Calculated properties

Calculations on a Sb-on-Si substitution (SbSi) in sinoite (disilicon dinitride oxide) (N↑ − N↓ equivalent to 1 μB at q = -2 and 0 μB at q = -3, higher-lying local minimum at q = -3) with HISS (remark: one charge is never the lowest (negative U); the same atoms are lower as another defect; this method missed its lab check) yield an ε(2-/3-) − E<sub>v</sub> of 6.17 eV and an E<sub>c</sub> − ε(2-/3-) of 1.26 eV. With PBEsol, we obtain for the band of the bend of CH bonded to two C (mixed with the C-C stretch of CH bonded to two C; the 4th highest in wavenumber of 9 such; one mode per cell) at the reacting site after the step O-H* + SiPh(OMe)3 → O-SiPh(OMe)2* + MeOH on hydroxylated α-Al<sub>2</sub>O<sub>3</sub>(0001) surface with 15.3 bridging OH groups per nm² (cell area 1.4 nm²) (remark: not checked against measurements; the product may have lower forms; rough, from few k-points) an I<sub>IR</sub> per cell (in-plane, x + y) of 1.6 km/mol. With r²SCAN on HSE06 geometries, we obtain for interstitial Zn in zinc-blende SiGe (space group F-43m) (an ordered alloy, charge +1, spin 1/2, about Td symmetry) a N↑ − N↓ summed over all Ge atoms of 0.32 electrons, a N↑ − N↓ summed over all Si atoms of 0.47 electrons and a N↑ − N↓ summed over all Zn atoms of 0.21 electrons. With HSE06, we obtain for substitutional Mo (MoC) in diamond (carbon) (charge 0, spin 1, about Td symmetry, nucleus: C with 4 C at 1.54 Å, 3.57 Å from the atom with the most spin, mean of 6 alike) an A<sub>iso</sub>(¹³C) of 0.03 MHz, a dipolar ¹³C hyperfine coupling constant T (A∥ = a<sub>iso</sub> + 2T) of 0.45 MHz and a Voronoi atomic spin population ρ of 0.000 electrons.